Calculated properties

| Compound | Space group | Method | Result |
|---|---|---|---|
| rhombohedral La2Pd6B | No. 166 | DFT (r2SCAN) | unscreened plasma energy of free electrons 3.02 eV; least unscreened plasma energy over polarisations 2.73 eV; lowest plasmon 11.29 eV; sunlight absorbed by an opaque piece 49 %; daylight through a 10 nm film 28 %; width of hyperbolic range 0.00 eV |
| tetragonal La2MgPd3Sn4 | No. 115 | DFT (r2SCAN) | absorption of a small sphere in water (400 to 700 nm) 20 μm²/μm³; absorption of a small sphere in water (700 to 1350 nm) 7.8 μm²/μm³ |
| cubic Sc3PdN | No. 221 | DFT (r2SCAN) | magnetisation 0.18 T; spin polarisation at Fermi level 23 % |
| tetragonal CaLa3Au4 | No. 139 | DFT (r2SCAN) | volume 26.1 Å³ per atom |